DFT (r2SCAN) run on YMoO3 (space group Pnma) finished: G-modulus = 72 GPa, Young's modulus of elasticity = 191 GPa
a hydrogen-like model (on r²SCAN+rVV10's band mass) run on SbAs₃Se₆ (space group P2₁/m), interstitial antimony (remark: a hydrogen-like estimate) finished: DD-RSH-CAM donor ionization energy = 0.00 eV
r²SCAN+rVV10 run on alpha-antimony tritelluride finished: energy of exfoliation = 20.4 meV/Å^2, exfoliation energy without dispersion correction = 5.53 meV/Å^2
r²SCAN+rVV10 run on Cd₄TeSe₃ (space group P-43m), hydrogen interstitial finished: volume change on inserting one H atom = 20.8 Å^3, H-induced change in net cell magnetic moment (one atom added) = 0.00 Bohr magnetons
DFT (r2SCAN) run on Fe-Co-Pd compound Fe₇Co₂₄Pd (space group Pm-3m) finished: G-modulus = 64 GPa, Young's modulus of elasticity = 172 GPa
DFT (r2SCAN) run on TmCoSi₂ (thulium cobalt silicide) (space group Cmcm) finished: formation energy from the elements = -0.75 eV/atom
DFT (r2SCAN) run on Nb-Cu compound Nb₅Cu (space group Cmmm), (010)-oriented surface finished: electron work function = 4.36 eV
r²SCAN+rVV10 run on Sc4GeSe3 (space group I4/mmm) finished: formation energy from the elements = -1.69 eV/atom